DFT results

| compound | symmetry | system | theory | computed smallest direct gap [eV] | measured |
|---|---|---|---|---|---|
| MgH4ZnO4 | P2/m | +1.2% biaxial strain in the (100) plane | r2SCAN+D3(BJ) | 3.751 | - |
| ordered Ge0.3Si0.7 | R3m | (010)-plane biaxial strain: +1.6% | HSEsol | 1.494 | - |
| MgO | F-43m | - | PW91 | 3.380 | MgO (Fm-3m): band gap 8.0 eV (probably optical gap) |
| strontium cerium oxide (SrCeO3) | P3m1 | biaxially strained by -3% in the (0001) plane, cell otherwise fixed | PBEsol0 | 4.542 | - |
| aluminium arsenide (AlAs) | P63mc | in the AlP lattice | HSE06@PBE | 2.901 | unstrained AlAs (cubic, F-43m): smallest direct gap 2.95 eV |
| Y2In3N5 | I4/mmm | on the lattice of Y2Sc3N5 | DFT-PBEsol | 0.503 | - |
| KLaTi2O6 | I-42m | +3% biaxial strain in the (001) plane, other dimensions held | DFT-HSE06 | 3.245 | - |
| Sr2ZrPbO6 | Amm2 | on the lattice of Sr2ZrTiO6 | PBE0 | 4.687 | - |